Computed values

At the AM05 level, Al2 Pt1 Ru3 Ti2 (space group I-4m2) shows a near-Fermi-level density of states (DOS, window half-width ≈ 0.2 eV) of 0.080 states/eV per atom.